1. Mg14NbCu (P-6m2, no. 187), neutral vacant Mg site (next to 10 Mg and 2 Nb), 48-atom host supercell, chemical potentials taken from the elemental phases: rev-vdW-DF2 (remark: doubtful: it includes the strain energy of another functional's geometry) formation enthalpy 1.36 eV
2. RaCuB2O5 (C2, no. 5): DFT (PBEsol) B0 58 GPa
3. CoNi7 (Fm-3m, no. 225), Cu substituting for Ni (next to 12 Ni), 1/28 substitution: r2SCAN meta-GGA unit-cell edge length a 6.975 Å, average distance from the dopant site to its 12 nearest neighbors 2.482 Å, relative change in mean atomic volume 0.257 %
4. Sr2PdCuAs2 (P-6m2, no. 187), Ca substituting for Sr, 1/8 substitution: r²SCAN+rVV10 (remark: doubtful) mean density of states in a window of roughly ±0.4 eV centred on EF 0.256 states/eV per atom
5. TiNb2Mo3 (Amm2), (010) surface, 4.6 Å film: r²SCAN+D3(BJ) mean density of states in a window of roughly ±0.2 eV centred on EF 1.247 states/eV per atom
6. cubic SrTiO3 (Pm-3m), Zr substituting for Sr, 1 in 8: HSE06 hybrid DFT (remark: doubtful: the cell's symmetry or starting geometry may have kept it from a lower structure) calculated width of the largest electronic gap close to EF 3.233 eV, calculated E_gap (HOMO-LUMO) 0.000 eV, cell spin magnetic moment 2 μ_B, maximum local spin moment 0.413 μ_B; vs measured: undoped SrTiO3 (Pm-3m): band gap = 3.2 eV (bulk)
7. SrRu2IrGa4 (R-3m, no. 166): SCAN+rVV10 mean density of states in a window of roughly ±0.4 eV centred on EF 0.492 states/eV per atom
8. PtPdNi2 (R-3m, no. 166): DFT (PBEsol) volume 12.9 Å³ per atom
9. (11-20)-oriented Sn4GeTe5 surface (R-3m, no. 166), 4.4 Å thick: DFT-LDA (remark: doubtful: it includes the strain energy of another functional's geometry) surface formation energy 0.35 J/m2
10. Zr5P2Se4 (C2/m, no. 12): rVV10 mean density of states in a window of roughly ±0.4 eV centred on EF 0.376 states/eV per atom
11. Ta2CrB2 (P4/mbm), Ga substituting for B, 1 in 12: r2SCAN meta-GGA substitution energy E_sub 2.93 eV
12. InCl3, Y substituting for In in a sheet, 1/8 substitution: DFT (PBEsol) ionisation energy 8.17 eV
13. (010)-oriented YNiZn3 surface (P21/m, no. 11), 4.0 Å thick: r2SCAN meta-GGA electron work function 3.45 eV
14. Ta2V3Rh (P63/mmc, no. 194): r2SCAN meta-GGA mean density of states in a window of roughly ±0.4 eV centred on EF 0.895 states/eV per atom
15. Ag4Al3InSe8 (C2, no. 5): DFT (PBEsol) CBM effective mass 0.10 m0
16. MgInVCl6 (P312, no. 149): r2SCAN meta-GGA unit-cell edge length a 6.391 Å
17. TaNb2VN4 (P-6m2), neutral Nb-on-V antisite, 32-atom cell: DFT (PBEsol) mean density of states in a window of roughly ±0.4 eV centred on EF 0.167 states/eV per atom
18. Mg3CdZn2S6 (Cm, no. 8), Al substituting for Mg (site 1 of 3), 1/9 substitution: r2SCAN meta-GGA unit-cell edge length a 13.05 Å, b lattice parameter 3.966 Å, cell length c 11.29 Å, average distance from the dopant site to its 4 nearest neighbors 2.290 Å, relative change in mean atomic volume 0.488 %
19. wakefieldite (YVO4), Ir substituting for vanadium, x_Ir = 25%: DD-PBE0 calculated width of the largest electronic gap close to EF 2.756 eV, calculated E_gap (HOMO-LUMO) 2.756 eV; vs measured: undoped YVO4 (I41/amd): band gap = 3.8 eV
20. Rb4AlInGa4 (Imm2): r2SCAN meta-GGA E_mix (ref. Rb4Al5In and Rb4InGa5, both Imm2) -12.90 meV per atom
21. FePtCo2Mn8 (Pm, no. 6): r2SCAN meta-GGA (remark: doubtful) B0 113 GPa
22. MoOICl3 (P1, no. 1): rev-vdW-DF2 CBM effective mass 0.95 m0
23. TiPtS3Te (P3m1, no. 156), As substituting for S (site 3 of 3), x_As = 8.33%: r²SCAN+rVV10 mean density of states in a window of roughly ±0.4 eV centred on EF 0.463 states/eV per atom
24. CaCu2In (Pmma), neutral O interstitial, 32-atom cell: HSE06 hybrid DFT mean density of states in a window of roughly ±0.4 eV centred on EF 0.300 states/eV per atom